Computed values

Formula & Space group & Theory & Remark & ΔHf [eV atom⁻¹] \\
\hline
Pb2ZrTiO6 & Pmm2 & r²SCAN & doubtful: it includes the strain energy of another functional's geometry & -2.7 \\
LaAgOSe & P3m1 & GGA-PBE & - & -1.7 \\
Na12In2CuAgO8 & Amm2 & GGA-PBEsol & doubtful: it includes the strain energy of another functional's geometry & -1.1 \\
Ti3PtSi4 & Pm & MACE-MPA-0 (machine-learned potential) & - & -0.6 \\
YAgTi2O6 & I-42m & MS2 & doubtful: it includes the strain energy of another functional's geometry & -2.8 \\
HfW2MoO8 & P2/m & GGA-PBEsol & - & -2.3 \\
Th2GaH4 & I4/mcm & MACE-MPA-0 (machine-learned potential) & - & -0.6 \\
Pt3Ga3BC & Amm2 & GGA-PBE & - & 0.3 \\
VNbSe4 & P2_1/c & r2SCAN+D3(BJ)-ATM & doubtful: it includes the strain energy of another functional's geometry & -0.8 \\
Fe2ZnB2 & Cmmm & MACE-MPA-0 (machine-learned potential) & - & -0.3 \\
ZrSnTe4 & P3m1 & PET-OMat-S (machine-learned potential) & doubtful: it includes the strain energy of another functional's geometry & -0.5 \\
AgAu2In & F-43m & MACE-MPA-0 (machine-learned potential) & - & -0.1 \\
Ge3Hf3N8 & P-6 & GGA-PBE & doubtful & -0.6 \\
Hf2Ge2TeO & P4mm & GGA-PBEsol & doubtful: it includes the strain energy of another functional's geometry & -0.9 \\
WP2 & Pa-3 & r²SCAN & - & 0.4 \\
Ni3Al4 & C2/m & r2SCAN+rVV10 & doubtful: it includes the strain energy of another functional's geometry & -0.4 \\